Computed values

| Crystal | Space group | System | Method | Result |
|---|---|---|---|---|
| triclinic C10H12N2O3S | P-1 | - | r²SCAN+rVV10 | C 2p orbital occupancy per atom 2.7; centroid of the occupied C 2p PDOS (E_VBM = 0) -4.99 eV; H 1s orbital occupancy per atom 0.7; centroid of the occupied H 1s PDOS (E_VBM = 0) -5.36 eV; O 2p orbital occupancy per atom 4.3; centroid of the occupied O 2p PDOS (E_VBM = 0) -4.14 eV |
| hexagonal Y6RhBi2 | P-62m | - | r²SCAN+rVV10 | electric field gradient V_zz at Rh 11.4 ×10²¹ V/m²; η_Q(Rh) 0.00; electric field gradient V_zz at Bi -6.72 ×10²¹ V/m²; η_Q(Bi) 0.00; magnitude of the Bi quadrupole coupling constant 68.6 MHz; Bi NQR frequency ν_NQR (highest line) 11.4 MHz |
| KMnTe2 | I-4m2 | - | r²SCAN+rVV10 | volume dependence of the magnetic moment, ∂ln m/∂ln V 0.33; bulk modulus 25.9 GPa |
| monoclinic SrBiSe3 | C2/m | - | r²SCAN+rVV10 | Bader partial charge averaged over Sr sites 1.55 e; Bader partial charge averaged over Bi sites 1.12 e; Bader partial charge averaged over Se sites -0.89 e |
| monoclinic Ti3Ni3PdAs4 | Pm | - | r2SCAN meta-GGA | ρλ figure of merit along the worst transport axis 144 ×10⁻¹⁶ Ω m² |
| Tl2Ag2GeTe4 | Fmm2 | - | r²SCAN+rVV10 | conduction-band effective mass 0.22 mₑ |
| monoclinic PuBr2Cl6 | C2/c | - | r²SCAN+rVV10 | conduction-band effective mass 39.00 mₑ |
| monoclinic C13H13NO2 | P2_1 | - | r²SCAN+rVV10 shifted to the HSE06 gap | optical absorption edge at 1 μm⁻¹ (direct transitions only) 3.81 eV; calculated excess of the optical onset over the energy gap 0.10 eV; optical absorption edge at 10 μm⁻¹ (direct transitions only) 4.33 eV; direct absorption coefficient at 589 nm 0.00 per μm; ideal solar cell efficiency η (thickness L = 0.5 μm, direct absorption) 0.2 % |
| rhombohedral BaCa2Pt9 | R-3m | - | r2SCAN meta-GGA | calculated fundamental gap including spin–orbit effects 0.00 eV |
| orthorhombic Rh5Be6Zn | Immm | - | r2SCAN meta-GGA | Rh 4d orbital occupancy per atom 8.3; normalized first moment of the occupied Rh 4d projected density of states about E_F -2.75 eV; Zn 3d orbital occupancy per atom 9.9; normalized first moment of the occupied Zn 3d projected density of states about E_F -7.52 eV |
| monoclinic C2H8AgClN2O4 | P2_1/c | - | r²SCAN+rVV10 | elastic constant C11 36.8 GPa; elastic constant C12 13.4 GPa; elastic constant C13 15.5 GPa; elastic constant C22 33.6 GPa; elastic constant C23 16.5 GPa; elastic constant C33 46.9 GPa |
| Sc5Se5S2 | C2/m | - | r2SCAN meta-GGA | R(450 nm) 38 %; R(550 nm) 29 %; R(633 nm) 25 %; R(650 nm) 25 % |
| rhombohedral Ba8BiSb3I4 | R-3m | - | r²SCAN+rVV10 | volume 45.4 A^3/atom |
| rhombohedral Zn5Al3 | R-3m | - | r2SCAN meta-GGA | volume 15.1 A^3/atom |
| monoclinic ordered Na0.5Li0.5FeSi2O6 | C2 | - | r²SCAN+U shifted to the HSE06 gap | long-wavelength refractive index 1.75; high-frequency dielectric constant 3.05; index of refraction n for 589 nm light 1.78; birefringence in the long-wavelength limit 0.032; birefringence at 589 nm 0.041; ν_d 30 |
| mitrofanovite Pt3Te4 | - | - | r²SCAN+rVV10 | unscreened free-electron (Drude) plasma energy 4.47 eV; minimum Drude plasma frequency over polarization directions 3.08 eV; lowest bulk plasmon energy 19.56 eV; plasmonic figure of merit −ε′/ε″ at 633 nm 0.27; solar absorptance of an opaque sample 35 %; visible transmittance T_vis at a film thickness of 10 nm 19 % |
| orthorhombic lithium calcium borate (LiCaBO3) | Pbca | - | r²SCAN shifted to the HSE06 gap | long-wavelength refractive index 1.67; high-frequency dielectric constant 2.80; index of refraction n for 589 nm light 1.69; birefringence in the long-wavelength limit 0.049; birefringence at 589 nm 0.051; ν_d 65 |
| monoclinic BaAgCdCl6 | C2 | - | HSE06 hybrid DFT | calculated minimum direct band gap 1.70 eV |
| trigonal diniobium carbide (Nb2C) | P-3m1 | - | r2SCAN meta-GGA | bulk modulus 231 GPa |
| orthorhombic CsGdBeS3 | Cmcm | - | r²SCAN+rVV10 | energy above the convex hull 41 meV/atom; cohesive energy E_c 4.83 eV per atom; mass per unit volume 4.19 g/cm3 |
| orthorhombic Ni2Cu5Ga | Pbam | - | r2SCAN meta-GGA | electric field gradient V_zz at Ni -2.22 ×10²¹ V/m²; η_Q(Ni) 0.23; magnitude of the Ni quadrupole coupling constant 8.71 MHz; Ni NQR frequency ν_NQR (highest line) 4.39 MHz; electric field gradient V_zz at Ga 4.34 ×10²¹ V/m²; η_Q(Ga) 0.03 |
| tetragonal Zn5Ga | P4/mmm | - | r2SCAN meta-GGA | interband contribution to ε_2 at 0.5 eV 246; interband contribution to ε_2 at 0.75 eV 97; interband contribution to ε_2 at 1 eV 42; interband contribution to ε_2 at 1.25 eV 20; interband contribution to ε_2 at 1.5 eV 12; interband contribution to ε_2 at 2 eV 15 |
| Zr2Ir2BiAs | Pm | 193Ir Mössbauer spectrum | r2SCAN meta-GGA | site-averaged isomer shift δ_IS (rel. to Ir metal) 0.28 mm/s |
| hexagonal HfCu2 | P6/mmm | - | r2SCAN meta-GGA | bare plasma frequency ω_pl 4.56 eV; rms band velocity at the Fermi level 5.38 ×10⁵ m/s; ρλ 13.4 ×10⁻¹⁶ Ω m²; ħω_p,min 4.39 eV; ħω_p (max) 4.89 eV; product of bulk resistivity and mean free path (ρ_0λ) along the optimal axis 11.7 ×10⁻¹⁶ Ω m² |